IrAl thermal ALD on Al/Ir-terminated IrAl(110) using IrCl(CO)3 followed by Al(CH3CH(CH2)CH3)3 (doses: 10 Pa for 2 s then 100 Pa for 10 s, with 5 s purges) was studied in a mean-field microkinetic model on optB88-vdW//rev-vdW-DF2 (worse than guessing on published processes) (remark: this model missed its lab check; growth from the precursor alone may be false; the model has no sink for the precursor's carbon, so any that stays limits growth; saturation is unsure, as dense layers rebuild the surface; no growth of IrAl; that may be false, as this functional puts deposition too far uphill), where its net per-cycle Al growth at 100 °C equals 0.044 atoms/nm² and its net per-cycle Ir growth at 100 °C equals 0.13 atoms/nm².
Within HSE06 ΔSCF on r2SCAN+rVV10 geometries, a surface Hf atom (bonded to 3 O and 4 F, and to O of the adsorbate; 2.2 Å below the adsorbate-free surface's top heavy atom) beside intact adsorbed dicobalt hexacarbonyl tert-butylacetylene on fluorinated (-111) face of monoclinic-phase HfO2 carrying 18.3 fluorine atoms per square nanometer (surface concentration Γ = 0.76 nm⁻²) (remark: its lab check passed, but had no case like this; the surface is metastable, as it has a lower form; its calibration, in a metal, may not carry over; a bond of the surface opens; less sure, as electrons probably drifted into a level that the hole pulls down; less sure for a transition metal in a compound) is found to have an EB(Hf 4f7/2) (adsorbate-free surface E_vac = 0, calibrated to one experimental line) of 24.89 eV.
a freestanding ZrO2 membrane with (-111) faces and 6 cation layers, derived from the monoclinic P21/c polymorph (unpassivated slab, 1 Y in place of Zr and 1 interstitial H per 44 Å² in-plane cell, dopants in the topmost cation layer) was studied in PBEsol on r2SCAN+rVV10 geometries (remark: not checked against measurements), where its energy of solution with bixbyite Y2O3 and H2O as reactants and monoclinic ZrO2 as product equals -1.427 eV per Y and its dopant-induced shift in the vacuum-level step ΔE_vac (dopant side minus far side) equals -0.82 eV.
Within HSE06 hybrid DFT, a F_O-Zn_In pair in bixbyite indium(III) oxide (space group Ia-3, no. 206) (lowest-energy structure taken separately for each charge) (remark: the supercell may bias an open shell's anisotropy; not checked against measurements) is found to have a lowest principal value of the elastic dipole tensor for q = +1, EF = E_VBM (positive = expansive) of -7.0 eV, a P2 (principal elastic dipole components ordered P1 ≤ P2 ≤ P3, positive = expansive), q = +1, EF = E_VBM of -0.8 eV and a largest principal elastic dipole component, q = +1, Fermi level referenced to and set at the VBM (positive sign for lattice dilation) of 0.5 eV.
An O atom (neighbours Zn at 2.08 Å (which has 5 O), In at 2.10 Å (6 O), In at 2.14 Å (6 O), In at 2.30 Å (6 O)) in amorphous In-Ga-Zn oxide (In:Ga:Zn = 4:1:1) (defect-free, quenched sample 5, 1 eV broadening, energy scale calibrated to ZnO's measured peak) was studied in r2SCAN with a full core hole (remark: not checked against measurements; a learned potential made the glass), where its O K-edge XAS peak cross-section (1st of 2 peaks) equals 1.03 Mb and its O K-edge absorption cross section at the 2nd of 2 peaks equals 0.72 Mb.
a perovskite CaTiO3/CaZrO3 (111) superlattice (2/2 period, free-standing, monoclinic Pc, apc ≤ bpc ≤ cpc) was studied in GGA-PBEsol (remark: the same calculation in r2SCAN+rVV10 missed its lab check), where its ω_soft (E ∥ a) equals 93 cm-1, its polar soft-mode frequency ωSM along b equals 113 cm-1, its soft-mode wavenumber along c equals 113 cm-1, its soft-mode share of the a-axis lattice permittivity equals 0.35, its soft-mode fraction of the ionic dielectric constant along b equals 0.13 and its relative weight of the soft mode in the phonon part of the permittivity (E ∥ c) equals 0.13.
Within harmonic transition-state theory on RPBE//rev-vdW-DF2, the reaction Ti(N(CH3)2)2Cl2* → Ti(CH3NCH2)(N(CH3)2)Cl2* + H* on Al-terminated γ-TiAl(110) precovered with 5.8 C2H5 per nm² (surface cell area 1.37 nm²) (remark: the surface itself rearranges; may include a further rebuilding of the surface; may be too fast, as any rise to the separated fragments isn't counted; the reactant is unbound in this method, so this means little) is found to have a decadic logarithm of the forward rate coefficient in s⁻¹ at 200 °C of -15.6, a decadic logarithm of the forward rate coefficient in s⁻¹ at 300 °C of -10.8 and a decadic logarithm of the forward rate coefficient in s⁻¹ at 400 °C of -7.3.
Within r2SCAN with semicore states, a Zn atom (bonded to 5 O at 1.99 to 2.20 Å) in amorphous In-Ga-Zn-O (In:Ga:Zn = 5:1:3) (defect-free, melt-quenched sample 5) (remark: such values missed their lab check; a learned potential made the glass; the sign means little, as η is near 1) is found to have a nuclear quadrupole coupling constant C_Q of ⁶⁷Zn of -18.0 MHz.
interstitial hydrogen near the interface of a HfO2 layer on In-terminated InAs(001) (1.3 Å into the InAs from interface 1, the upper cation-terminated (001) face of InAs against HfO2, bonded to 1 O at charge +1, bonded to 1 O at charge -1) was studied in HSE06 hybrid DFT (remark: one site in one model; the H stays a proton, with its electrons on the stack's own atoms; its depth differs with its charge; this method missed its lab check), where its U_eff (q = 0) equals -3.12 eV.
Within LC-ωPBE-D3(BJ)/SMD//B3LYP-D4, the oxidation of the Ge–Ge bond in the germanium cluster model GeH(GeH3)2–GeH3 by ClO⁻ in aqueous solution (single-step oxidation in 1 M etchant, 3 extra water molecules treated explicitly) (remark: this method missed its lab check; only the oxidant's O transfer was searched, and its Cl transfer may be much faster; ωB97M-V's barriers for Ge and SiGe are far above those from measured etch rates) is found to have an activation free energy at 25 °C (largest rise from the reactants or any earlier minimum) of 150.4 kJ mol⁻¹ and a log10 of the per-bond transition state theory rate in s⁻¹ at 25 °C in 1 M etchant of -13.6.
a regular hafnium–oxygen bond near the interface of HfSiO4 on silicon(001) (1.4 Å into the amorphous HfSiO4 from interface 1, the upper (001) face of Si against HfSiO4, total charge 0, reaction: Hf-O + H2O → Hf-OH + H-O) was studied in r2SCAN meta-GGA (remark: one path at one site in one model; the bonds that change differ from those named; not checked against measurements), where its initial-state energy on the reaction path, measured from the bare neutral site and isolated H2O equals -0.28 eV, its TS energy referenced to the separated reactants, neutral site and gas-phase H2O equals 1.45 eV and its EFS relative to neutral site + H2O(g) equals 0.94 eV.
A Zn atom (bonded to 4 O at 1.92 to 2.04 Å) in amorphous In-Ga-Zn-O (In:Ga:Zn = 2:1:3) (defect-free, melt-quenched sample 7) was studied in LAK on r2SCAN geometries (remark: such values missed their lab check; a learned potential made the glass), where its nuclear quadrupole coupling constant C_Q of ⁶⁷Zn equals 19.8 MHz.